Formula & System & Theory & Remark & net spin within the atom's Voronoi cell [electrons] \\
\hline
ferroelectric orthorhombic HfO2 & Zr at the Hf position paired with N at the O position (ZrHf–NO), charge 0, spin 1/2, on the O site with 3 Hf at a mean 2.10 Å, about C1 symmetry, nucleus: Zr with 6 O at 2.04 to 2.24 Å and 1 N at 2.19 Å, part of the defect, 2.19 Å from the atom with the most spin & PBEsol on HSE06 geometries & the electron may be partly the host's own & -0.005 \\
zincblende SiC & Au at the Si position (AuSi), 3C polytype, charge 0, spin 3/2, about Td symmetry, nucleus: Si with 4 C at 1.85 to 1.89 Å, 3.12 Å from the atom with the most spin, mean of 12 alike & PBEsol on HSE06 geometries & - & 0.022 \\